crystal  space group  functional  largest lasting moment of a d shell in the paramagnet [μB]  largest instantaneous moment of a d shell [μB]  mass enhancement of the quasiparticles
RuSi2  P4/mmm  PBEsol+DMFT  0.058  1.395  1.080